Calculated properties

Within DFT-r2SCAN, vacancy-assisted rhenium migration in platinum dialuminide (PtAl2) (No. 225) (occupying the Al lattice site, associated with a missing Al atom) (remark: a structure wasn't relaxed in its final electronic state) is found to have a net Bader charge of the Re atom in the transition state of 0.01 e, a magnetic moment of Re at the transition state of 1.56 Bohr magnetons, a V_rel (saddle point) of -2.0 Å^3, a shortest Re-Pt interatomic distance at the saddle point of 2.50 Å and a shortest Re-Al interatomic distance at the saddle point of 2.67 Å.